HSE06 run on Al12As9P2Sb (space group Pm), neutral Al vacancy (site 6 of 9), 24-atom cell (remark: doubtful) finished: M_tot per cell = 0.499 μB, maximum local spin moment = 0.087 μB